First-principles data

Formula & Symmetry & System & Functional & Calculated energy band gap [eV] & observed \\
\hline
Nb5Cr intermetallic & Cmmm, no. 65 & at 20 GPa & r2SCAN+rVV10 & 0.0 & - \\
Lu4SnC2Bi & P-6m2 & - & PBEsol & 0.0 & - \\
MoRuAl intermetallic & I4mm, no. 107 & - & MS2 & 0.0 & - \\
TaNb2Mo3 intermetallic & Amm2, no. 38 & - & HSE06 & 0.0 & - \\
B3 MgSe & - & +2.4% biaxial strain in the (111) plane & HSE06 & 3.3 & unstrained MgSe (zinc blende, F-43m): band gap 4.05 eV (300 K) \\
BaSb2O6 & P4/mmm, no. 123 & -2% biaxial strain in the (001) plane & vdW-DF-C09 & 0.0 & - \\
Cd2SiGePAs3 & P1, no. 1 & - & PBEsol & 0.4 & - \\
SnGe5C2 & Cmm2 & at 8 GPa & LDA & 0.0 & - \\
SiGe & Iba2 & - & BEEF-vdW & 0.0 & Si0.5Ge0.5 (alloy, amorphous): optical gap 1.43 eV (film, hydrogenated a-Si,Ge:H, about 50 at.% Ge, magnetron sputtered, Tauc plot) \\
Si3P4 & P6_3/m, no. 176 & - & PBEsol & 0.0 & - \\
Hf2PtS5Se & P3m1, no. 156 & +1% uniaxial strain along [1-100] & DD-RSH-CAM & 1.3 & - \\
Ti2ZrVGe2 (titanium zirconium vanadium germanide) & P-4m2, no. 115 & - & WC & 0.0 & - \\
Bi2SiO5 & Cmc21 & -3% uniaxial strain along [100], other dimensions held & HSE06 & 3.9 & - \\
Ga3AlSb2P2 & Cmm2, no. 35 & - & HSE06 & 1.0 & - \\
GeSe2 & I4/mcm, no. 140 & - & r2SCAN+rVV10 & 0.0 & GeSe2 (amorphous): optical gap 2.25 eV \\
ZrVLi intermetallic & P4/nmm, no. 129 & at 2.5 GPa & HSEsol & 0.0 & - \\